Calculated properties

According to r2SCAN+rVV10, VTe2 (P63mc) (+2.25% biaxial strain in the (0001) plane) has an electronic DOS in a window of about ±0.2 eV centered on the Fermi energy of 0.754 states/eV per atom, a spin polarization ratio near the Fermi energy of 73.56 % and a maximum local spin moment of 1.637 μ_B.

At the DFT-r2SCAN level, MgScZr (No. 107) shows an electronic DOS in a window of about ±0.2 eV centered on the Fermi energy of 0.797 states/eV per atom, a Fermi-surface average of v_F of 2.685 10⁵ m/s, an arithmetic mean of the Voigt and Reuss shear moduli of 35.86 GPa, a modulus of elasticity (Hill average) of 89.83 GPa, a c11 of 111.5 GPa and a c12 of 27.29 GPa.

At the DFT-r2SCAN level, Pt2In (No. 194) shows an electronic DOS in a window of about ±0.2 eV centered on the Fermi energy of 0.267 states/eV per atom.

According to MS2, Fr2AgCl6 (No. 225) has an electronic DOS in a window of about ±0.2 eV centered on the Fermi energy of 0.638 states/eV per atom.